Simulation summary

LaPt5 [P6/mmm] / DFT-PBE / density of states within about 0.4 eV of the Fermi level: 0.700 states/eV per atom
ordered W0.75Mo0.25Ge0.25Si1.75 [Amm2, no. 38], Hf substituting for W (Hf_W) (next to 10 Si), 1 out of 6 / DFT-r2SCAN / density of states within about 0.4 eV of the Fermi level: 0.185 states/eV per atom
Ge2 Se1 Sn1 Te2(11-20) surface [P3m1, no. 156], 8.3 Å thin film / DFT (LDA) / surface energy: 0.42 J/m2
Hf2Zr2N3 [R3m], C substituting for N (next to 3 Hf and 3 Zr), under -0.8% of biaxial strain in the (0001) plane (on the ordered crystal's own axes), 1 in 12 / DFT-PBE (remark: doubtful: the average over energy may be far from the value at the Fermi level itself, and can even change the other way) / density of states within about 0.4 eV of the Fermi level: 0.456 states/eV per atom